First-principles data

According to r²SCAN+rVV10, triclinic C3H9ClN4O7 (P-1) has a me* (5° from [110]) of 4.1 m0 and a me* (15° from [1−10]) of 25 m0.
According to r²SCAN+rVV10, triclinic C11H16N4O2S (P-1) has a me* (11° from [011]) of 10 m0 and an electron mass in a direction 28° away from the perpendicular to the b–c plane of 36 m0.
According to DFT-r2SCAN, monoclinic PbAmF7 (P21) has a me* along b of 0.86 m0, a me* (8° from [10−1]) of 1.0 m0 and a me* (9° from [101]) of 1.1 m0.
At the r²SCAN+rVV10 level, Fr2CrS2 (Ibam) shows an effective mass of electrons along the crystallographic c axis of 3.0 m0, an electron effective mass me* along the a direction of 10 m0 and a me* along b of 28 m0.
At the DFT-r2SCAN level, Sr4Nb2O9 (C2/c) shows a me* along [101] of 1.2 m0, a me* along b of 2.3 m0 and a me* (2° from [10−1]) of 42 m0.
According to DFT-r2SCAN, TlSr2TaO6 (P21/c) has an electron mass 10° off the ab-plane normal of 0.43 m0, a me* along b of 0.47 m0 and an electron effective mass in a direction tilted 10 degrees from the a axis of 0.52 m0.
At the DFT-r2SCAN level, Fr3RbTe2O8 (P-3m1) shows a mn* parallel to the (001) plane of 0.55 m0 and an effective mass of electrons along the crystallographic c axis of 0.45 m0.
At the DFT-r2SCAN level, trigonal Cu3PO4 (P-3m1) shows a mn* parallel to the (001) plane of 0.59 m0 and an effective mass of electrons along the crystallographic c axis of 7.2 m0.